First-principles data

TPSS run on AlB2-type TaB2 (P6/mmm), -0.5% uniaxial strain along [0001] finished: average DOS within approximately ±0.2 eV of the Fermi level = 0.334 states/eV per atom, average Fermi velocity = 8.764 10⁵ m/s
vdW-DF2 run on C (C2/m) finished: theoretical band-gap energy = 3.8 eV; vs measured: C (adamantine): band gap 5.6 eV (300 K)